Within r2SCAN meta-GGA, an O monovacancy near the interface of Al2O3-capped, In-terminated InP(001) (2.5 Å into the amorphous Al2O3 from interface 1, the upper cation-terminated (001) face of InP against Al2O3, at a site bonded to 3 Al) (remark: one site in one model; shallow levels aren't counted; includes a wider rearrangement of the stack; a lower structure may be missing) is found to have a stable charge across the gap of InP of 2 e.